First-principles data

When gaseous TiH(iPr)3 (name: hydridotriisopropyltitanium) is calculated with binary-encounter-Bethe (BEB) theory on G0W0 levels//ωB97X-D3(BJ) (remark: not checked against measurements), the total electron-impact ionization cross section at 10 eV is 0.622 Å², the total electron-impact ionization cross section at 12 eV is 1.83 Å², the total electron-impact ionization cross section at 15 eV is 5.32 Å², the total electron-impact ionization cross section at 20 eV is 12.9 Å², the total electron-impact ionization cross section at 30 eV is 23.3 Å² and the total electron-impact ionization cross section at 50 eV is 31.3 Å².
We ran binary-encounter-Bethe (BEB) theory on G0W0 levels//ωB97X-D3(BJ) on gaseous Mo(iPr)Cl5 (name: pentachloro(isopropyl)molybdenum) (remark: not checked against measurements) and found that its total electron-impact ionization cross section at 10 eV is 0.0481 Å², its total electron-impact ionization cross section at 12 eV is 1.22 Å², its total electron-impact ionization cross section at 15 eV is 5.23 Å², its total electron-impact ionization cross section at 20 eV is 12.9 Å², its total electron-impact ionization cross section at 30 eV is 23.0 Å² and its total electron-impact ionization cross section at 50 eV is 30.7 Å².
When gaseous 1,2,4,5-C6H2F4 (name: 1,2,4,5-tetrafluorobenzene) is calculated with binary-encounter-Bethe (BEB) theory on G0W0 levels//ωB97X-D3(BJ) (remark: not checked against measurements), the total electron-impact ionization cross section at 10 eV is 0.0428 Å², the total electron-impact ionization cross section at 12 eV is 0.441 Å², the total electron-impact ionization cross section at 15 eV is 1.22 Å², the total electron-impact ionization cross section at 20 eV is 3.42 Å², the total electron-impact ionization cross section at 30 eV is 8.10 Å² and the total electron-impact ionization cross section at 50 eV is 13.0 Å².
We ran binary-encounter-Bethe (BEB) theory on Hartree-Fock orbitals with an ωB97M-V threshold on gaseous ZnH(OiPr) (name: hydrido(isopropoxo)zinc) (remark: not checked against measurements) and found that its total electron-impact ionization cross section at 10 eV is 0.0562 Å², its total electron-impact ionization cross section at 12 eV is 0.339 Å², its total electron-impact ionization cross section at 15 eV is 1.34 Å² and its total electron-impact ionization cross section at 20 eV is 3.90 Å².
When gaseous Ge(OEt)3 (name: triethoxogermanium) is calculated with binary-encounter-Bethe (BEB) theory on G0W0 levels//ωB97X-D3(BJ) (remark: not checked against measurements), the total electron-impact ionization cross section at 10 eV is 0.132 Å², the total electron-impact ionization cross section at 12 eV is 0.767 Å², the total electron-impact ionization cross section at 15 eV is 3.11 Å², the total electron-impact ionization cross section at 20 eV is 8.74 Å², the total electron-impact ionization cross section at 30 eV is 17.3 Å² and the total electron-impact ionization cross section at 50 eV is 24.6 Å².
We ran binary-encounter-Bethe (BEB) theory on G0W0 levels//ωB97X-D3(BJ) on gaseous PtBr(CO)2 (name: bromodicarbonylplatinum) (remark: not checked against measurements) and found that its total electron-impact ionization cross section at 10 eV is 0.198 Å², its total electron-impact ionization cross section at 12 eV is 1.23 Å², its total electron-impact ionization cross section at 15 eV is 3.34 Å², its total electron-impact ionization cross section at 20 eV is 6.57 Å², its total electron-impact ionization cross section at 30 eV is 11.5 Å² and its total electron-impact ionization cross section at 50 eV is 15.5 Å².
We ran binary-encounter-Bethe (BEB) theory on G0W0 levels//ωB97X-D3(BJ) on gaseous InCpMe2 (name: (cyclopentadienyl)dimethylindium) (remark: not checked against measurements) and found that its total electron-impact ionization cross section at 10 eV is 0.879 Å², its total electron-impact ionization cross section at 12 eV is 2.10 Å², its total electron-impact ionization cross section at 15 eV is 4.78 Å², its total electron-impact ionization cross section at 20 eV is 9.94 Å², its total electron-impact ionization cross section at 30 eV is 17.2 Å² and its total electron-impact ionization cross section at 50 eV is 22.9 Å².
When gaseous TeI (name: tellurium monoiodide) is calculated with binary-encounter-Bethe (BEB) theory on G0W0 levels//ωB97X-D3(BJ) (remark: not checked against measurements), the total electron-impact ionization cross section at 10 eV is 0.690 Å², the total electron-impact ionization cross section at 12 eV is 2.02 Å², the total electron-impact ionization cross section at 15 eV is 4.44 Å², the total electron-impact ionization cross section at 20 eV is 7.27 Å², the total electron-impact ionization cross section at 30 eV is 10.3 Å² and the total electron-impact ionization cross section at 50 eV is 11.5 Å².
We ran binary-encounter-Bethe (BEB) theory on G0W0 levels//ωB97X-D3(BJ) on gaseous tBu-amd (name: the neutral radical of the N,N'-di-tert-butylacetamidinato ligand) (remark: not checked against measurements) and found that its total electron-impact ionization cross section at 10 eV is 0.224 Å², its total electron-impact ionization cross section at 12 eV is 0.992 Å², its total electron-impact ionization cross section at 15 eV is 3.98 Å², its total electron-impact ionization cross section at 20 eV is 11.4 Å², its total electron-impact ionization cross section at 30 eV is 22.2 Å² and its total electron-impact ionization cross section at 50 eV is 31.1 Å².
When gaseous Ru(C2Me2)(CO)4 (name: (2-butyne)tetracarbonylruthenium) is calculated with binary-encounter-Bethe (BEB) theory on G0W0 levels//ωB97X-D3(BJ) (remark: not checked against measurements), the total electron-impact ionization cross section at 10 eV is 0.825 Å², the total electron-impact ionization cross section at 12 eV is 2.20 Å², the total electron-impact ionization cross section at 15 eV is 4.28 Å², the total electron-impact ionization cross section at 20 eV is 9.95 Å², the total electron-impact ionization cross section at 30 eV is 18.9 Å² and the total electron-impact ionization cross section at 50 eV is 26.5 Å².
We ran binary-encounter-Bethe (BEB) theory on G0W0 levels//ωB97X-D3(BJ) on gaseous GaH3(NCMe) (name: (acetonitrile)trihydridogallium) (remark: not checked against measurements) and found that its total electron-impact ionization cross section at 10 eV is 0.0231 Å², its total electron-impact ionization cross section at 12 eV is 0.681 Å², its total electron-impact ionization cross section at 15 eV is 1.82 Å², its total electron-impact ionization cross section at 20 eV is 4.07 Å², its total electron-impact ionization cross section at 30 eV is 7.44 Å² and its total electron-impact ionization cross section at 50 eV is 10.3 Å².
We ran binary-encounter-Bethe (BEB) theory on G0W0 levels//ωB97X-D3(BJ) on gaseous Rh(O)H2 (name: dihydridooxorhodium) (remark: not checked against measurements) and found that its total electron-impact ionization cross section at 10 eV is 0.0488 Å², its total electron-impact ionization cross section at 12 eV is 0.371 Å², its total electron-impact ionization cross section at 15 eV is 1.33 Å², its total electron-impact ionization cross section at 20 eV is 3.23 Å², its total electron-impact ionization cross section at 30 eV is 5.66 Å² and its total electron-impact ionization cross section at 50 eV is 7.69 Å².
When gaseous RhOBr2 (name: dibromooxorhodium) is calculated with binary-encounter-Bethe (BEB) theory on G0W0 levels//ωB97X-D3(BJ) (remark: not checked against measurements), the total electron-impact ionization cross section at 10 eV is 0.000843 Å², the total electron-impact ionization cross section at 12 eV is 0.602 Å², the total electron-impact ionization cross section at 15 eV is 2.71 Å², the total electron-impact ionization cross section at 20 eV is 6.17 Å², the total electron-impact ionization cross section at 30 eV is 10.6 Å² and the total electron-impact ionization cross section at 50 eV is 14.1 Å².
We ran binary-encounter-Bethe (BEB) theory on G0W0 levels//ωB97X-D3(BJ) on gaseous SiHF2 (name: difluorosilyl radical) (remark: not checked against measurements) and found that its total electron-impact ionization cross section at 10 eV is 0.00971 Å², its total electron-impact ionization cross section at 12 eV is 0.162 Å², its total electron-impact ionization cross section at 15 eV is 0.390 Å², its total electron-impact ionization cross section at 20 eV is 1.23 Å², its total electron-impact ionization cross section at 30 eV is 2.95 Å² and its total electron-impact ionization cross section at 50 eV is 4.59 Å².
When gaseous ZnEtI (name: ethyliodozinc) is calculated with binary-encounter-Bethe (BEB) theory on G0W0 levels//ωB97X-D3(BJ) (remark: not checked against measurements), the total electron-impact ionization cross section at 10 eV is 0.142 Å², the total electron-impact ionization cross section at 12 eV is 1.29 Å², the total electron-impact ionization cross section at 15 eV is 3.38 Å², the total electron-impact ionization cross section at 20 eV is 6.69 Å², the total electron-impact ionization cross section at 30 eV is 11.1 Å² and the total electron-impact ionization cross section at 50 eV is 14.1 Å².
When gaseous RhI2 (name: rhodium diiodide) is calculated with binary-encounter-Bethe (BEB) theory on Hartree-Fock orbitals with an ωB97M-V threshold (remark: not checked against measurements; a ground state's spin is unsure), the total electron-impact ionization cross section at 10 eV is 0.103 Å².
We ran binary-encounter-Bethe (BEB) theory on G0W0 levels//ωB97X-D3(BJ) on gaseous BF2(OH2) (name: aquadifluoroboron) (remark: not checked against measurements) and found that its total electron-impact ionization cross section at 10 eV is 0.162 Å², its total electron-impact ionization cross section at 12 eV is 0.332 Å², its total electron-impact ionization cross section at 15 eV is 0.548 Å², its total electron-impact ionization cross section at 20 eV is 1.48 Å², its total electron-impact ionization cross section at 30 eV is 3.48 Å² and its total electron-impact ionization cross section at 50 eV is 5.56 Å².
When gaseous ScEt3 (name: triethylscandium) is calculated with binary-encounter-Bethe (BEB) theory on G0W0 levels//ωB97X-D3(BJ) (remark: not checked against measurements), the total electron-impact ionization cross section at 10 eV is 1.07 Å², the total electron-impact ionization cross section at 12 eV is 2.21 Å², the total electron-impact ionization cross section at 15 eV is 4.82 Å², the total electron-impact ionization cross section at 20 eV is 10.2 Å², the total electron-impact ionization cross section at 30 eV is 17.5 Å² and the total electron-impact ionization cross section at 50 eV is 22.9 Å².
We ran binary-encounter-Bethe (BEB) theory on G0W0 levels//ωB97X-D3(BJ) on gaseous Ti(OMe)4(SMe2) (name: (dimethyl sulfide)tetramethoxotitanium) (remark: not checked against measurements) and found that its total electron-impact ionization cross section at 10 eV is 0.242 Å², its total electron-impact ionization cross section at 12 eV is 1.79 Å², its total electron-impact ionization cross section at 15 eV is 4.93 Å², its total electron-impact ionization cross section at 20 eV is 12.5 Å², its total electron-impact ionization cross section at 30 eV is 23.4 Å² and its total electron-impact ionization cross section at 50 eV is 32.5 Å².
When gaseous TiMeF2 (name: difluoro(methyl)titanium) is calculated with binary-encounter-Bethe (BEB) theory on G0W0 levels//ωB97X-D3(BJ) (remark: not checked against measurements), the total electron-impact ionization cross section at 10 eV is 0.0509 Å², the total electron-impact ionization cross section at 12 eV is 0.281 Å², the total electron-impact ionization cross section at 15 eV is 0.785 Å², the total electron-impact ionization cross section at 20 eV is 2.66 Å², the total electron-impact ionization cross section at 30 eV is 5.45 Å² and the total electron-impact ionization cross section at 50 eV is 8.00 Å².
We ran binary-encounter-Bethe (BEB) theory on G0W0 levels//ωB97X-D3(BJ) on gaseous SiH3SiH (name: silylsilylene) (remark: not checked against measurements) and found that its total electron-impact ionization cross section at 10 eV is 0.301 Å², its total electron-impact ionization cross section at 12 eV is 1.02 Å², its total electron-impact ionization cross section at 15 eV is 2.67 Å², its total electron-impact ionization cross section at 20 eV is 5.19 Å², its total electron-impact ionization cross section at 30 eV is 8.14 Å² and its total electron-impact ionization cross section at 50 eV is 9.54 Å².
We ran binary-encounter-Bethe (BEB) theory on G0W0 levels//ωB97X-D3(BJ) on gaseous SnH3(SH) (name: trihydrido(sulfanyl)tin) (remark: not checked against measurements) and found that its total electron-impact ionization cross section at 10 eV is 0.0433 Å², its total electron-impact ionization cross section at 12 eV is 0.536 Å², its total electron-impact ionization cross section at 15 eV is 2.21 Å², its total electron-impact ionization cross section at 20 eV is 4.83 Å², its total electron-impact ionization cross section at 30 eV is 7.99 Å² and its total electron-impact ionization cross section at 50 eV is 9.75 Å².
We ran binary-encounter-Bethe (BEB) theory on G0W0 levels//ωB97X-D3(BJ) on gaseous Si2H4 (name: disilene) (remark: not checked against measurements) and found that its total electron-impact ionization cross section at 10 eV is 0.825 Å², its total electron-impact ionization cross section at 12 eV is 1.56 Å², its total electron-impact ionization cross section at 15 eV is 3.12 Å², its total electron-impact ionization cross section at 20 eV is 5.55 Å², its total electron-impact ionization cross section at 30 eV is 8.38 Å² and its total electron-impact ionization cross section at 50 eV is 9.67 Å².
We ran binary-encounter-Bethe (BEB) theory on G0W0 levels//ωB97X-D3(BJ) on gaseous Ni(NH2)2 (name: diamidonickel) (remark: not checked against measurements) and found that its total electron-impact ionization cross section at 10 eV is 0.221 Å², its total electron-impact ionization cross section at 12 eV is 0.796 Å², its total electron-impact ionization cross section at 15 eV is 1.90 Å², its total electron-impact ionization cross section at 20 eV is 3.84 Å², its total electron-impact ionization cross section at 30 eV is 6.51 Å² and its total electron-impact ionization cross section at 50 eV is 8.93 Å².